- PuBaS3 [Pnma, No. 62]: r2SCAN+rVV10 absolute difference between majority- and minority-spin VBM energies 0.64 eV, absolute difference between majority- and minority-spin CBM energies 1.19 eV